formula, case, method, remark, "Ea(from adsorbed state, 250 °C) in the Arrhenius rate law [eV]", log10 of the first-order pre-exponential factor for reaction of the adsorbed species in s⁻¹ at 250 °C, "log k (base 10, k in s⁻¹) for the surface reaction from the adsorbed state at 250 °C", log10 of the reverse rate constant in s⁻¹ at 250 °C, "base-10 logarithm of the reactive sticking coefficient, 250 °C"
methyl-functionalized amorphous SiO2 (model of SiOCH) with 2.8 Si-CH3/nm² and 1.4 OH/nm², "reaction O-H* + Co(iPr-amd)2 → O-Co(iPr-amd)* + HiPr-amd (Co(iPr-amd)2 = bis(N,N'-diisopropylacetamidinato)cobalt), 1.45 nm² cell, gas at 10 Pa", transition-state theory on r2SCAN+rVV10, this method missed its lab check on sticking probabilities; one patch of a glass that a learned potential made; the slab may have a lower form, 0.15, 11.8, 10.3, 6.9, -0.4